Calculated properties

- Si (Fd-3m), recoiling Si atom, bonded to 4 Si, 144-atom cell at 0 K, kicked along [1 0.47 0.85], 16° from pointing at a bonded neighbour, on a line that passes 0.7 Å from the Si atom 2.3 Å ahead, one trajectory after a recoil of 14.3 eV: HSE06 on r2SCAN geometries (remark: not checked against measurements) potential energy over the perfect crystal's (at the trajectory's highest frame) 12.68 eV
- trisilicon tetranitride, Si PKA, β-Si3N4 structure, bonded to 4 N, 182-atom cell at 0 K, kicked about 3° off [10-10], 51° from pointing at a bonded neighbour, on a line that passes 1.1 Å from the Si atom 2.8 Å ahead, one trajectory after a recoil of 35.7 eV: r2SCAN molecular dynamics potential energy over the perfect crystal's (at 37.35 fs) 26.17 eV, potential energy over the perfect crystal's (at 57.41 fs) 28.17 eV, potential energy over the perfect crystal's (at 83.81 fs) 23.80 eV, potential energy over the perfect crystal's (at 125.07 fs) 21.55 eV, potential energy over the perfect crystal's (at 185.96 fs) 21.86 eV
- SiC (P63mc), recoiling C atom, 4H polytype, on one of the polytype's inequivalent sites, bonded to 4 Si, 192-atom cell at 0 K, kicked about 3° off the line of one of its bonds, towards that neighbour, 3° from pointing at a bonded neighbour, 68° from the c axis, on a line that passes 0.1 Å from the Si atom 1.9 Å ahead, one trajectory after a recoil of 42.8 eV: r2SCAN molecular dynamics potential energy over the perfect crystal's (at 2.15 fs) 7.55 eV, potential energy over the perfect crystal's (at 3.47 fs) 24.75 eV, potential energy over the perfect crystal's (at 5.03 fs) 29.15 eV, potential energy over the perfect crystal's (at 7.04 fs) 8.46 eV, potential energy over the perfect crystal's (at 11.04 fs) 6.06 eV, potential energy over the perfect crystal's (at 15.87 fs) 11.65 eV
- gallium(III) arsenide (F4̄3m), As PKA, bonded to 4 Ga, 144-atom cell at 0 K, kicked along [-0.08 -1 -0.75], 33° from pointing at a bonded neighbour, on a line that passes 0.6 Å from the As atom 4.0 Å ahead, one trajectory after a recoil of 24.8 eV: r²SCAN (remark: not checked against measurements) potential energy over the perfect crystal's (at the trajectory's highest frame) 19.32 eV
- MgO (Fm-3m), recoiling Mg atom, bonded to 6 O, 184-atom cell at 0 K, kicked along [-0.1 0.11 -1], 8° from pointing at a bonded neighbour, on a line that passes 0.3 Å from the O atom 2.1 Å ahead, one trajectory after a recoil of 97.2 eV: r²SCAN (remark: not checked against measurements) potential energy over the perfect crystal's (at the trajectory's highest frame) 66.78 eV
- Al2O3, recoiling Al atom, corundum structure, bonded to 6 O, 190-atom cell at 0 K, kicked about 3° off the line of one of its bonds, towards that neighbour, 3° from pointing at a bonded neighbour, 115° from the c axis, on a line that passes 0.1 Å from the O atom 1.9 Å ahead, one trajectory after a recoil of 39.1 eV: PBEsol on r2SCAN geometries (remark: not checked against measurements) potential energy over the perfect crystal's (at the trajectory's highest frame) 26.31 eV
- aluminium nitride (P6₃mc), Al PKA, wurtzite structure, bonded to 4 N, 192-atom cell at 0 K, kicked along [-0.51 0.89 -0.38 -1], 42° from pointing at a bonded neighbour, on a line that passes 0.5 Å from the N atom 4.3 Å ahead, one trajectory after a recoil of 51.4 eV: r²SCAN (remark: not checked against measurements) potential energy over the perfect crystal's (at the trajectory's highest frame) 36.48 eV
- SiGe (F4̄3m), Ge PKA, bonded to 4 Si, 144-atom cell at 0 K, kicked about 3° off [100], 52° from pointing at a bonded neighbour, on a line that passes 1.8 Å from the Si atom 4.2 Å ahead, one trajectory after a recoil of 17.2 eV: r2SCAN molecular dynamics potential energy over the perfect crystal's (at 58.97 fs) 9.87 eV, potential energy over the perfect crystal's (at 91.11 fs) 12.64 eV, potential energy over the perfect crystal's (at 135.39 fs) 14.87 eV, potential energy over the perfect crystal's (at 199.98 fs) 12.85 eV, potential energy over the perfect crystal's (at 297.82 fs) 11.49 eV, potential energy over the perfect crystal's (at 446.87 fs) 10.98 eV